We ran r²SCAN on RhTaO4 (I41md, no. 109) and found that its mean linear thermal expansion at 300 K in the full quasi-harmonic approximation by r2SCAN is 3.3 10⁻⁶/K, its share of the positive part of the expansion at 300 K that modes with a negative Grüneisen parameter cancel, by r2SCAN is 4 % and its ratio of the lattice thermal conductivity to the linear expansion at 300 K in r2SCAN is 4.71 MW/m. When YTiSbO6 (P312, no. 149) is calculated with r²SCAN, the density is 5.23 g/cm³, the energy above competing phases is 19 meV/atom and the cohesive energy is 5.97 eV/atom.